hexagonal PdEuP (space group P6_3/mmc, #194) by r2SCAN+U => ⟨μ_spin(Eu)⟩ including induced moments 6.86 μ_B
monoclinic BiLa2O5 (space group C2, #5) by r²SCAN => valence-band separation Ev1 − Ev2 0.14 eV
cubic AlAgTl2F6 (space group Fm-3m, #225) by r²SCAN => per-atom electron population of the occupied Al(3p) states 0.5, centre of gravity of the occupied Al 3p states with respect to the top of the valence band -5.09 eV, per-atom electron population of the occupied F(2p) states 5.7, centre of gravity of the occupied F 2p states with respect to the top of the valence band -3.63 eV
tetragonal Ni15CrGe4 (space group P4/mmm, #123) by r²SCAN => average QTAIM charge of Cr 0.87 e, average QTAIM charge of Ni -0.11 e, average QTAIM charge of Ge 0.21 e
hexagonal Ga2RuLa6 (space group P-62m, #189) by r²SCAN => per-atom electron population of the occupied La(5d) states 2.2, DOS-weighted average of E − EF over occupied La 5d states -1.36 eV, per-atom electron population of the occupied La(4f) states 0.1, DOS-weighted average of E − EF over occupied La 4f states -1.05 eV, per-atom electron population of the occupied Ru(4d) states 7.3, DOS-weighted average of E − EF over occupied Ru 4d states -1.98 eV
tetragonal Mn2Ca3O6 (space group I4/mmm, #139) by r2SCAN+U => closest Mn–O contact distance 1.88 Å, closest Ca–O contact distance 2.22 Å
monoclinic SnAl2Au8 (space group C2/m, #12) by r²SCAN => unscreened free-electron (Drude) plasma energy 6.04 eV, smallest principal value of unscreened ħω_p 5.95 eV, −ε1/ε2 at 633 nm 0.85, solar absorptance of an opaque sample 24 %, visible transmittance T_vis at a film thickness of 10 nm 20 %, energy width ΔE of the hyperbolic window 0.00 eV
Co5B2P (space group I4/mcm) by r²SCAN => B–B nearest-neighbor distance 1.88 Å, closest Co–B contact distance 2.10 Å, closest Co–P contact distance 2.31 Å